Calculated properties

SiH<sub>3</sub>* → SiH<sub>2</sub>* + H* on the Si-terminated Mo<sub>5</sub>Si<sub>3</sub>(110) surface was studied in rev-vdW-DF2, where its Si-H distance in the transition state (breaking bond) equals 1.83 Å, its magnitude of the transition state's imaginary frequency (rigid slab) equals 157 cm-1, its net Bader charge on the adsorbate in the transition state equals -0.13 e and its zero-point correction to the forward barrier equals -0.06 eV.
Within ωB97X-D3(BJ), gaseous AsOI (name: iodooxoarsenic) is found to have a As-O distance of 1.602 Å, a As-I distance of 2.533 Å and a I-As-O angle of 107 degrees.
the aqueous cleavage of the Ti-O bond of TiF3-OTi(OH)3 (a cluster model of TiO2) by HF with H3O⁺ (3 further explicit waters, etchant at 1 mol/L, its parts already together, a path on which the metal first binds the new group) was studied in ωB97M-V/C-PCM//B3LYP-D4 (remark: this method missed its lab check; includes the metal's uptake of water; the metal may hold too few waters; forms with a further bridge, which can be much lower, were left out), where its Gibbs energy of the reactant complex relative to the separated reactants (25 °C) equals -46.0 kJ/mol, its Gibbs energy of the first transition state relative to the separated reactants (Ti-F forms and H transfer, 25 °C) equals -38.0 kJ/mol, its Gibbs energy of the intermediate relative to the separated reactants (with the bond whole and a new group other than water on the metal, 25 °C) equals -87.5 kJ/mol, its Gibbs energy of the second transition state relative to the separated reactants (Ti-O breaks, 25 °C) equals -43.2 kJ/mol and its Gibbs energy of the product complex relative to the separated reactants (25 °C) equals -54.4 kJ/mol.
An O atom (in C4H11O2Si; bonded to C and Si) of the adsorbed product of the step O-Si(nPr)(OMe)2* + H2O → O-Si(nPr)(OH)(OMe)* + MeOH (earlier: Si(nPr)(OMe)3 binds at O-H and loses OMe as MeOH) on amorphous SiO2 with 4.1 OH per nm² (coverage 0.69 per nm²) was studied in r2SCAN on r2SCAN+rVV10 geometries (remark: one small patch, and a learned potential made the glass; the surface is metastable, as it has a lower form; the product may have lower forms), where its Bader charge of O (ground state) equals -1.39 e, its Bader charge of O (with the core hole, counting its charge) equals -0.77 e and its adsorbate's gain of Bader electrons with the core hole (which overstates the charge transfer) equals 0.09.